First-principles data

| compound | symmetry | theory | result |
|---|---|---|---|
| La₂Sc₂O₅ | Pnma, #62 | r²SCAN | computed band gap 0.51 eV |
| Na4BeN2 | R-3m | r²SCAN | bulk modulus 46 GPa |